Simulation summary

O2 Pb1 Pt1 [Pccm] | r2SCAN+rVV10 | cell volume per atom 15.2 Å3/atom
CrIr2V3O12 [Cmm2] | r2SCAN+U | cell volume per atom 10.1 Å3/atom
orthorhombic LuScAl<sub>2</sub>O<sub>6</sub> [Pmc2<sub>1</sub>, #26] | r²SCAN | cell volume per atom 9.6 Å3/atom
DyInI3Br [P-1] | r2SCAN+rVV10 | cell volume per atom 39.9 Å3/atom
triclinic CaTa<sub>3</sub>ON<sub>5</sub> [P1, #1] | HSE06 | cell volume per atom 12.1 Å3/atom
hexagonal Sc<sub>2</sub>VMoC<sub>4</sub> [P6<sub>3</sub>/mmc, #194] | PBEsol | cell volume per atom 10.6 Å3/atom
LaZnGa2AlP4O [R3m] | HSE06 | cell volume per atom 19.9 Å3/atom
LaAl4Sb5 [P3m1] | r²SCAN | cell volume per atom 30.6 Å3/atom